Al2B2NP3 (#156) by PET-OMat-S (machine-learned potential) (remark: doubtful: the cell and its end members may not have kept one structure) → mixing energy relative to AlBN2 and AlBP2 in the P3m1 structure -30.96 meV per atom